Calculations on perovskite SrTiO3 with 1 Ti replaced by Hf in a supercell of 4 formula units ((001)-oriented film under -3% epitaxial strain, P4 symmetry, pseudocubic axes a ≤ b, monodomain at 0 K and fixed strain) with r2SCAN+rVV10 with PBEsol's Born charges and ε∞ (remark: this method missed its lab check; for one orientation of the dopants; the cell is polar, so this may be a frozen ferroelectric's response; r2SCAN+rVV10 missed a lab check of how strain shifts anatase's soft mode; omits the quantum motion that keeps real SrTiO3 non-polar) yield a polarization induced by 1 MV/cm (normal to the film, in the softer sense) of 3.53 μC/cm² and an energy density stored at 1 MV/cm (normal to the film, in the softer sense) of 1.80 J/cm³.
Calculations on SrTiO3 (perovskite) ((111) film at -0.5% biaxial strain, space group P1, pseudocubic axes a ≤ b ≤ c, single domain at 0 K and fixed strain) with DFT-PBEsol (remark: the same calculation in r2SCAN+rVV10 missed its lab check; functionals disagree on whether it's polar; seems to include a switch that may be irreversible; the cell is polar, so this may be a frozen ferroelectric's response; its symmetry isn't settled; r2SCAN+rVV10 missed a lab check of how strain shifts anatase's soft mode; omits the quantum motion that keeps real SrTiO3 non-polar) yield a polarization induced by 1 MV/cm (normal to the film, in the softer sense) of 35.40 μC/cm² and an energy density stored at 1 MV/cm (normal to the film, in the softer sense) of 5.73 J/cm³.
Calculations on a rutile TiO2 supercell (8 formula units) containing 1 oxygen vacancy and 2 Al substituting for Ti (lowest-energy configuration found, (100) film under -1% biaxial strain, space group P1, ideal rutile axes, single domain, 0 K, constant strain) with r2SCAN+rVV10 with PBEsol's Born charges and ε∞ (remark: this method missed its lab check; r2SCAN+rVV10 missed a lab check of how strain shifts anatase's soft mode; undoped rutile TiO2 comes out much too soft) yield a polarization induced by 1 MV/cm (normal to the film, in the softer sense) of 2.71 μC/cm² and an energy density stored at 1 MV/cm (normal to the film, in the softer sense) of 1.38 J/cm³.
Calculations on rutile TiO2 with 1 Al for Ti and 1 F for O in 8 formula units (lowest arrangement found, (001) film at 0% biaxial strain, space group Cm, the ideal rutile cell's axes a ≤ b, single domain at 0 K and fixed strain) with DFT-PBEsol (remark: the same calculation in r2SCAN+rVV10 missed its lab check; the cell is polar, so this may be a frozen ferroelectric's response; r2SCAN+rVV10 missed a lab check of how strain shifts anatase's soft mode; undoped rutile TiO2 comes out much too soft) yield a polarization induced by 1 MV/cm (normal to the film, in the softer sense) of 13.52 μC/cm² and an energy density stored at 1 MV/cm (normal to the film, in the softer sense) of 6.32 J/cm³.
With r2SCAN+rVV10 with PBEsol's Born charges and ε∞, we obtain for a rutile TiO2 supercell (8 formula units) containing 1 oxygen vacancy and 1 Mg substituting for Ti (lowest-energy arrangement considered, -2% biaxial epitaxial strain, (110) film, space group Cm, ideal rutile axes ordered a ≤ b, single-domain state at 0 K with strain held fixed) (remark: this method missed its lab check; for one orientation of the dopants; the cell is polar, so this may be a frozen ferroelectric's response; r2SCAN+rVV10 missed a lab check of how strain shifts anatase's soft mode; undoped rutile TiO2 comes out much too soft) a polarization induced by 1 MV/cm (normal to the film, in the softer sense) of 6.09 μC/cm² and an energy density stored at 1 MV/cm (normal to the film, in the softer sense) of 3.11 J/cm³.
Calculations on a rutile TiO2 supercell (16 formula units) containing 1 oxygen vacancy and 2 Al substituting for Ti ((101) film commensurately strained to a SnO2 substrate, minimum-energy configuration among those examined, P1, ideal rutile crystal axes, single domain, 0 K, all strains held constant) with DFT-PBEsol (remark: the same calculation in r2SCAN+rVV10 missed its lab check; the rutile cell can't hold a distortion that may lower it; for one orientation of the dopants; the cell is polar, so this may be a frozen ferroelectric's response; r2SCAN+rVV10 missed a lab check of how strain shifts anatase's soft mode; undoped rutile TiO2 comes out much too soft) yield a polarization induced by 1 MV/cm (normal to the film, in the softer sense) of 7.39 μC/cm² and an energy density stored at 1 MV/cm (normal to the film, in the softer sense) of 3.73 J/cm³.
Calculations on a rutile TiO2 supercell (8 formula units) containing 1 oxygen vacancy and 2 Al substituting for Ti (lowest arrangement found, (101) film strained 50% of the way to the lattice of RuO2, space group P1, the ideal rutile cell's axes, single domain at 0 K and fixed strain) with DFT-PBEsol (remark: the same calculation in r2SCAN+rVV10 missed its lab check; r2SCAN+rVV10 missed a lab check of how strain shifts anatase's soft mode; undoped rutile TiO2 comes out much too soft) yield a polarization induced by 1 MV/cm (normal to the film, in the softer sense) of 5.97 μC/cm² and an energy density stored at 1 MV/cm (normal to the film, in the softer sense) of 2.98 J/cm³.
With DFT (LDA), we obtain for perovskite-phase SrTiO3 with La occupying 1 of the Sr sites and Al occupying 1 of the Ti sites in 4 formula units (minimum-energy arrangement among those tried, (001) film, biaxial in-plane strain = 0%, P1, pseudocubic coordinates with a ≤ b, monodomain, strain clamped, T = 0 K) (remark: the same calculation in r2SCAN+rVV10 missed its lab check; for one orientation of the dopants; the cell is polar, so this may be a frozen ferroelectric's response; r2SCAN+rVV10 missed a lab check of how strain shifts anatase's soft mode; omits the quantum motion that keeps real SrTiO3 non-polar) a polarization induced by 1 MV/cm (normal to the film, in the softer sense) of 4.73 μC/cm² and an energy density stored at 1 MV/cm (normal to the film, in the softer sense) of 2.36 J/cm³.